Computed values

compound & space group & case & method & remark & result \\
\hline
Pb$_{2}$AlLaMg & P3m1 & - & WC & - & volume 28.6 Å³/atom \\
HfScCu & P4/nmm & - & r2SCAN & - & phonon-limited resistivity at 300 K 63.1 μΩ cm \\
Al$_{2}$InP$_{3}$ & P3m1 & (0001) biaxial strain, ε = +1% & MVS & - & calculated smallest direct gap 2.916 eV \\
AlLiRb$_{2}$F$_{6}$ & P$\bar{3}$m1 & (11$\bar{2}$0) biaxial strain, ε = -3% & r2SCAN & without LO-TO splitting & top optical phonon 754 cm-1 \\